First-principles data

Calculations on n = 2 Ruddlesden–Popper Ba3Hf2S7 (+2.4% shear strain between [110] and [001]) with r2SCAN meta-GGA yield a hole eff. mass (directional harmonic avg.) of 0.814 m0, an E_strain of 1.283 meV per atom and a tangential stress of 0.650 GPa.
With GGA-PBEsol, we obtain for Al2SSe2 (space group Cc) (-1% uniaxial strain along [001]) (remark: doubtful) a hole eff. mass (directional harmonic avg.) of 0.723 m0.
Calculations on HgCd3Zn4Te8 (space group R3m) (+2.4% shear strain between [0001] and [1-100]) with AK13 yield a hole eff. mass (directional harmonic avg.) of 0.296 m0.
With GGA-PBEsol, we obtain for LuScO3 (lutetium scandium oxide) (space group R3c) (remark: doubtful) a hole eff. mass (directional harmonic avg.) of 1.478 m0.